Q: What does PBEsol ΔSCF on r2SCAN+rVV10 geometries give for a surface Hf atom (bonded to 5 O and F, and to O of the adsorbate; 3.3 Å below the adsorbate-free surface's top heavy atom) beside intact adsorbed hexafluoroacetylacetone (enol) on amorphous HfO2 bearing 6.7 fluorine atoms per square nanometer (adsorbate coverage of 0.84 per nm²) (remark: its lab check passed, but had no case like this; one small patch, and a learned potential made the glass; the surface is metastable, as it has a lower form; a bond of the surface opens; less sure for a transition metal in a compound)?
A: The ΔE_B(Hf 4f7/2) relative to the substrate line is 0.49 eV.